| Formula | System | Functional | Remark | Excess of α over β electrons at an interatomic distance of 1.2 Å | Excess of α over β electrons at an interatomic distance of 1.8 Å |
|---|---|---|---|---|---|
| an isolated pair of neutral Os and Ir atoms | lowest electronic state found, spin-unrestricted | scalar-relativistic PBE0 | unlike r2SCAN's | 1 | 1 |